DFT results

Within PBEsol, CPb3 (Pm, #6) (-2.4% axial strain in the [100] direction) is found to have a longest C–neighbour distance in the first coordination sphere of 2.289 Å and an average strain perpendicular to the loading direction of 0.807 %.
Within PBEsol, Ge2CO6 (C2, #5) (biaxial ε_∥ = -0.8%, (001) plane) is found to have a longest C–neighbour distance in the first coordination sphere of 1.396 Å and a strain along the (001) plane normal of 0.666 %.
Ti5Mo2C3N4 (Imm2) was studied in PBEsol, where its longest C–neighbour distance in the first coordination sphere equals 2.194 Å.
titanium niobium tantalum carbide (Ti2NbTa2C5) (C2/m, #12) (biaxial ε_∥ = +1.5%, (100) plane) was studied in PBE, where its longest C–neighbour distance in the first coordination sphere equals 2.278 Å and its strain along the (100) plane normal equals -0.823 %.
FeC2N2S2 (P-1, #2) was studied in rVV10, where its longest C–neighbour distance in the first coordination sphere equals 1.176 Å.
Nb3CN2 (Pmmn, #59) (biaxial ε_∥ = -2%, (001) plane) was studied in PBE, where its longest C–neighbour distance in the first coordination sphere equals 2.191 Å and its strain along the (001) plane normal equals 1.883 %.
TaNb2CN2 (C2/m) (at 4 GPa) was studied in PBE, where its longest C–neighbour distance in the first coordination sphere equals 2.196 Å and its ΔV/V equals -1.242 %.
Nb2Mo2CN3 (P2/m) (+1% uniaxial strain along [010]) was studied in PBE, where its longest C–neighbour distance in the first coordination sphere equals 2.201 Å and its average strain perpendicular to the loading direction equals -0.244 %.